We ran r2SCAN meta-GGA on the ThBaSb$_{2}$(11$\bar{2}$0) surface (No. 166) (9.2 Å thick layer) and found that its conduction band minimum below the vacuum level is 3.0 eV. We ran GAM on IrB3 (P-6m2) and found that its average DOS within approximately ±0.4 eV of the Fermi level is 0.434 states/eV per atom.